Simulation summary

formula  case  theory  remark  result
amorphous Ga-Zn-O with Ga:Zn = 2:1  O atom (neighbours Ga at 1.84 Å (which has 4 O), Ga at 1.89 Å (3 O), Zn at 2.05 Å (4 O); 2.44 Å from the defect) at an O vacancy (charge 0; the missing O was bonded to 2 Ga and 1 Zn; nearest metals Ga at 1.4 Å, Ga at 1.7 Å, Zn at 2.1 Å, Ga at 3.5 Å and Ga at 3.8 Å)  r2SCAN with half a core hole  such values missed their lab check; a learned potential made the glass  oxygen K-edge absorption threshold shift ΔE relative to the same atom in the absence of the defect -0.04 eV; change in oxygen K-edge X-ray absorption centroid energy from that of the same atom without the defect 0.27 eV
amorphous In-Ga-Zn oxide (In:Ga:Zn = 3:1:2)  O atom (neighbours Ga at 1.83 Å (which has 4 O), In at 2.11 Å (5 O), Zn at 2.18 Å (4 O), In at 2.33 Å (6 O); 1.65 Å from the defect) at an O vacancy (charge +2; the missing O was bonded to 1 In, 2 Ga and 1 Zn; nearest metals Zn at 2.2 Å, Ga at 2.3 Å, Ga at 2.4 Å, In at 2.5 Å and Zn at 3.4 Å)  r2SCAN with half a core hole  such values missed their lab check; a learned potential made the glass  oxygen K-edge absorption threshold shift ΔE relative to the same atom in the absence of the defect 0.40 eV; change in oxygen K-edge X-ray absorption centroid energy from that of the same atom without the defect -0.17 eV
amorphous mixed oxide of indium, gallium and zinc in the atomic proportions 3:1:1  O atom (neighbours In at 2.08 Å (which has 5 O), In at 2.20 Å (6 O), In at 2.22 Å (5 O), In at 2.34 Å (5 O); 2.47 Å from the defect) at an O vacancy (charge +2; the missing O was bonded to 3 In and 1 Zn; nearest metals In at 2.2 Å, In at 2.4 Å, Zn at 2.7 Å, In at 2.7 Å and Zn at 2.9 Å)  LAK with a full core hole on r2SCAN geometries  such values missed their lab check; a learned potential made the glass  oxygen K-edge absorption threshold shift ΔE relative to the same atom in the absence of the defect -0.18 eV; change in oxygen K-edge X-ray absorption centroid energy from that of the same atom without the defect 0.02 eV
amorphous InGaZnO₄ quenched at 3 K/ps  O atom (of a hydroxyl; neighbours In at 2.14 Å (which has 5 O), In at 2.25 Å (5 O); H at 0.979 Å; 0.98 Å from the defect) at interstitial H (charge +1; as a hydroxyl; nearest metals In at 2.6 Å, In at 2.6 Å, In at 2.6 Å, Zn at 2.7 Å and Zn at 3.0 Å)  r2SCAN with half a core hole  such values missed their lab check; a learned potential made the glass  oxygen K-edge absorption threshold shift ΔE relative to the same atom in the absence of the defect 1.58 eV; change in oxygen K-edge X-ray absorption centroid energy from that of the same atom without the defect 1.14 eV
amorphous Ga2O3  O atom (of those within 4 Å) whose 1s level changes most at an O vacancy (charge 0)  LAK with a full core hole on r2SCAN geometries  such values missed their lab check; a learned potential made the glass; some sites include a lasting rearrangement of the glass  avg. O K-edge XAS ΔE_onset (33 sites, ref. same atom without defect) -0.36 eV; minimum signed shift among 33 sites of the O K-edge NEXAFS onset from that of the same atom in the defect-free cell -1.17 eV; edge-onset shift ΔE in the O K-edge absorption spectrum versus the same atom in the defect-free host, highest of 33 sites 0.64 eV; site-to-site variation in the shift of the oxygen K-edge onset (1σ, 33 sites) 0.42 eV; mean change in the O K-edge absorption threshold of each atom on introducing the defect, over the 28 O atoms bonded to 3 Ga -0.31 eV
amorphous In-Zn-O with In:Zn = 1:3  O atom (of a hydroxyl; neighbours Zn at 1.99 Å (which has 4 O), Zn at 1.99 Å (4 O), Zn at 1.99 Å (4 O); H at 1.033 Å; 1.03 Å from the defect) at interstitial H (charge +1; as a hydroxyl; nearest metals Zn at 2.4 Å, Zn at 2.4 Å, Zn at 2.5 Å, Zn at 2.5 Å and In at 3.0 Å)  r2SCAN with a full core hole  such values missed their lab check; a learned potential made the glass; includes a lasting rearrangement of the glass  oxygen K-edge absorption threshold shift ΔE relative to the same atom in the absence of the defect 1.32 eV; change in oxygen K-edge X-ray absorption centroid energy from that of the same atom without the defect 1.27 eV
amorphous In2O3  O atom (of a hydroxyl; neighbours In at 2.22 Å (which has 5 O), In at 2.30 Å (6 O), In at 2.38 Å (6 O); H at 0.980 Å; 0.98 Å from the defect) at interstitial H (charge +1; as a hydroxyl; nearest metals In at 2.4 Å, In at 2.6 Å, In at 2.7 Å, In at 2.9 Å and In at 3.0 Å)  r2SCAN with a full core hole  such values missed their lab check; a learned potential made the glass  oxygen K-edge absorption threshold shift ΔE relative to the same atom in the absence of the defect 2.16 eV; change in oxygen K-edge X-ray absorption centroid energy from that of the same atom without the defect 1.06 eV
amorphous mixed oxide of indium, gallium and zinc in the atomic proportions 1:3:2  O atom (neighbours Ga at 1.84 Å (which has 4 O), Ga at 1.90 Å (5 O), In at 2.11 Å (5 O); 2.9 Å from the defect) at an O vacancy (charge +2; the missing O was bonded to 2 Ga and 1 Zn; nearest metals Ga at 1.9 Å, Zn at 2.6 Å, Ga at 2.6 Å, Ga at 3.3 Å and Zn at 3.4 Å)  LAK with a full core hole on r2SCAN geometries  such values missed their lab check; a learned potential made the glass  oxygen K-edge absorption threshold shift ΔE relative to the same atom in the absence of the defect -0.63 eV; change in oxygen K-edge X-ray absorption centroid energy from that of the same atom without the defect 0.03 eV
amorphous In-Zn oxide (In:Zn = 1:2)  O atom (neighbours Zn at 1.98 Å (which has 4 O), In at 2.06 Å (5 O), In at 2.10 Å (5 O); 2.53 Å from the defect) at an O vacancy (charge 0; the missing O was bonded to 2 In and 2 Zn; nearest metals In at 2.0 Å, Zn at 2.0 Å, Zn at 2.1 Å, In at 2.4 Å and Zn at 3.4 Å)  LAK with a full core hole on r2SCAN geometries  such values missed their lab check; a learned potential made the glass; it may ionize in a larger cell  oxygen K-edge absorption threshold shift ΔE relative to the same atom in the absence of the defect -0.11 eV; change in oxygen K-edge X-ray absorption centroid energy from that of the same atom without the defect -0.12 eV
amorphous Ga-Zn-O with Ga:Zn = 5:1  O atom (neighbours Ga at 1.85 Å (which has 5 O), Ga at 1.90 Å (3 O), Zn at 1.97 Å (5 O); 3.24 Å from the defect) at an O vacancy (charge 0; the missing O was bonded to 3 Ga; nearest metals Ga at 1.5 Å, Ga at 1.7 Å, Ga at 2.9 Å, Ga at 3.0 Å and Zn at 3.5 Å)  r2SCAN with a full core hole  such values missed their lab check; a learned potential made the glass  oxygen K-edge absorption threshold shift ΔE relative to the same atom in the absence of the defect -0.33 eV; change in oxygen K-edge X-ray absorption centroid energy from that of the same atom without the defect 0.15 eV
amorphous Ga-Zn-O with Ga:Zn = 1:1  O atom (neighbours Ga at 1.87 Å (which has 4 O), Zn at 1.90 Å (3 O), Zn at 1.97 Å (4 O), Zn at 2.15 Å (4 O); 2.75 Å from the defect) at an O vacancy (charge +2; the missing O was bonded to 4 Zn; nearest metals Zn at 2.3 Å, Zn at 2.5 Å, Zn at 2.7 Å, Zn at 2.7 Å and Ga at 3.3 Å)  r2SCAN with a full core hole  such values missed their lab check; a learned potential made the glass  oxygen K-edge absorption threshold shift ΔE relative to the same atom in the absence of the defect 0.06 eV; change in oxygen K-edge X-ray absorption centroid energy from that of the same atom without the defect 0.12 eV
amorphous mixed oxide of indium, gallium and zinc in the atomic proportions 2:3:1  O atom (of a hydroxyl; neighbours Ga at 2.01 Å (which has 5 O), In at 2.18 Å (6 O), In at 2.38 Å (6 O); H at 0.972 Å; 0.97 Å from the defect) at interstitial H (charge +1; as a hydroxyl; nearest metals Ga at 2.5 Å, In at 2.6 Å, In at 2.8 Å, In at 2.8 Å and In at 3.1 Å)  r2SCAN with a full core hole  such values missed their lab check; a learned potential made the glass  oxygen K-edge absorption threshold shift ΔE relative to the same atom in the absence of the defect 2.19 eV; change in oxygen K-edge X-ray absorption centroid energy from that of the same atom without the defect 0.86 eV
amorphous mixed oxide of indium, gallium and zinc in the atomic proportions 1:4:1  O atom (of a hydroxyl; neighbours Ga at 2.01 Å (which has 5 O), Ga at 2.12 Å (6 O), In at 2.26 Å (5 O); H at 0.989 Å; 0.99 Å from the defect) at interstitial H (charge +1; as a hydroxyl; nearest metals Ga at 2.4 Å, Ga at 2.5 Å, Ga at 2.6 Å, Ga at 2.6 Å and In at 2.7 Å)  r2SCAN with half a core hole  such values missed their lab check; a learned potential made the glass  oxygen K-edge absorption threshold shift ΔE relative to the same atom in the absence of the defect 2.08 eV; change in oxygen K-edge X-ray absorption centroid energy from that of the same atom without the defect 1.48 eV
amorphous Ga-Zn-O with Ga:Zn = 1:2  O atom (neighbours Zn at 1.94 Å (which has 3 O), Ga at 1.95 Å (4 O), Zn at 2.02 Å (4 O), Zn at 2.14 Å (5 O); 3.47 Å from the defect) at an O vacancy (charge +2; the missing O was bonded to 1 Ga and 3 Zn; nearest metals Zn at 2.3 Å, Zn at 2.4 Å, Zn at 2.7 Å, Ga at 3.0 Å and Ga at 3.5 Å)  r2SCAN with half a core hole  such values missed their lab check; a learned potential made the glass  oxygen K-edge absorption threshold shift ΔE relative to the same atom in the absence of the defect -0.17 eV; change in oxygen K-edge X-ray absorption centroid energy from that of the same atom without the defect -0.06 eV
amorphous In-Zn-O with In:Zn = 5:1  O atom (neighbours Zn at 2.00 Å (which has 4 O), In at 2.06 Å (4 O), In at 2.18 Å (6 O), In at 2.33 Å (6 O); 3.22 Å from the defect) at an O vacancy (charge 0; the missing O was bonded to 3 In and 1 Zn; nearest metals In at 1.8 Å, Zn at 2.4 Å, In at 2.6 Å, In at 2.7 Å and In at 3.0 Å)  r2SCAN with a full core hole  such values missed their lab check; a learned potential made the glass; it may ionize in a larger cell  oxygen K-edge absorption threshold shift ΔE relative to the same atom in the absence of the defect -0.20 eV; change in oxygen K-edge X-ray absorption centroid energy from that of the same atom without the defect 0.41 eV